formula & case & theory & remark & result \\
\hline
a Si dangling bond (backed by three O) near the interface of SiO2 on Si0.75Ge0.25(001) strained to Si & 3.6 Å into the amorphous SiO2 from interface 2, total charge 0, reaction: Si• + HF → Si-F + H & HISS & one path at one site in one model; the released atom ends up bonded, not free; not checked against measurements & E$_{IS}$ − E(DB⁰) − E(HF, gas) -0.36 eV; transition-state energy relative to the isolated neutral dangling bond and gas-phase HF 0.84 eV; asymptotic reaction energy (separated reactants to separated products) -1.14 eV \\
electron-induced ionization and fragmentation of an isolated FeI$_{2}$(CO)$_{4}$ molecule into a rearranged FeI$_{2}$(CO)$_{3}$⁺ ion and a neutral CO fragment (2 outgoing electrons) & - & PBE0-D3(BJ)//ωB97X-D3(BJ) & not checked against measurements; a ground state's spin is unsure; lacks the spin-orbit correction & 0 K thermochemical limit for the reaction 9.77 eV \\
wurtzite GaN with 16.7% Zn and 16.7% Si on the cation sublattice & (0001) growth plane, -2% biaxial strain, disorder represented by a single quasi-random Ga$_{32}$Zn$_{8}$Si$_{8}$N$_{48}$ supercell & DFT-PBEsol & not checked against measurements & k_t² 0.6 % \\
Hf-doped rutile TiO$_{2}$ (1 Hf replacing Ti in 8 formula units) & monoclinic Cm structure, (110) film constrained to the MoO$_{2}$ lattice, directions refer to the ideal rutile cell, taking a ≤ b & r²SCAN+rVV10 & not checked against measurements; for one orientation of the dopants; undoped rutile TiO2 comes out much too soft; includes local shifts around the defects & average a-axis polar displacement of titanium atoms 0.032 Å; mean polar off-centring of titanium along the b axis 0.032 Å; average c-axis polar displacement of titanium atoms 0.001 Å \\
an adatom of Pd on free-standing monolayer PdSe2 (pentagonal) & - & r²SCAN+rVV10 & not checked against measurements & binding energy of the free neutral atom to the sheet (positive if bound) 2.96 eV \\
vacuum-separated ZrO$_{2}$ (101) slab containing 5 cation planes and constructed from the tetragonal structure (space group P42/nmc) & Miller indices referred to a 3.6 × 3.6 × 5.2 Å cell, 1 H$_{2}$O adsorbed per 45 Å² surface cell on each side & r²SCAN+rVV10 & not checked against measurements; sensitive to the arrangement of H; the k-mesh can miss a band edge & electron affinity E$_{vac}$ − E$_{C}$ (bulk E$_{C}$, avg. of both faces) 2.62 eV \\
the aqueous reaction H14F2Si10 (SMILES F[Si]1(F)[SiH]2[SiH2][SiH]3[SiH2][SiH]([SiH2]2)[SiH2][SiH]1[SiH2]3) + H2O2 → H14F2OSi10 (SMILES F[Si]1(F)O[SiH]2[SiH2][SiH]3[SiH2][SiH]([SiH2]2)[SiH2][SiH]1[SiH2]3) + H2O & undissociated molecules at 1 mol/L in pure water, no explicit solvent & DLPNO-CCSD(T)/CBS//B3LYP-D4 plus ωB97M-V/SMD solvation & checked against only a few measurements & ΔG$_{rxn}$ at 25 °C -526.3 kJ mol⁻¹ \\
HBr/In$_{2}$O$_{3}$(111) (bixbyite phase, coverage 6.8 nm⁻², clean starting surface) & periodic surface cell, 1.78 nm² in area & r²SCAN+rVV10 & a rebuilt layer, which a real surface needn't reach; from a provisional projection & mean ICOHP in the starting surface of the oxygen–indium back bonds that remain intact, surface O subsequently bonded to 1 added H -4.00 eV; final-state average ICOHP of the unbroken back bonds to In of surface O atoms having 1 added H neighbours -3.18 eV \\
gas-phase ion-pair dissociation e⁻ + SiFCl → SiCl⁺ + F⁻ + e⁻ & - & B2GP-PLYP-D3(BJ)//ωB97X-D3(BJ) & not checked against measurements & 0 K thermochemical limit for the reaction 10.20 eV \\
the gas-phase reaction Al(CH3CH(CH2)CH3)2(EtCp) → AlH(CH3CH(CH2)CH3)(EtCp) + CH3C(CH2)CH3 & - & r²SCAN-D4//PBE0-D3(BJ) & the same calculation in ωB97M-V missed its lab check & molar reaction enthalpy at 298 K 101.0 kJ mol⁻¹ \\
freestanding MgO thin film with (100) surfaces and 8 cation layers derived from the Fm-3m rocksalt structure & ε$_{xx}$ = ε$_{yy}$ = +2%, clean slab & one-shot HSE06 on r²SCAN+rVV10 orbitals and geometries & this method missed its lab check; the k-mesh can miss a band edge & average bulk-referenced IP of the two surfaces 6.22 eV \\
Ga$_{2}$O$_{3}$ in the amorphous phase & O atom (bonded to 3 Ga; 2.67 Å from the defect) (the higher in coupling of 2 such) at an O vacancy holding two H (charge 0; as two H on metals; the missing O was bonded to 3 Ga; nearest metals Ga at 1.8 Å, Ga at 1.8 Å, Ga at 2.5 Å, Ga at 3.1 Å and Ga at 3.5 Å) & HSE06 on r²SCAN geometries & such values missed their lab check; a learned potential made the glass & C_Q (e²qQ/h) of ¹⁷O 5.88 MHz \\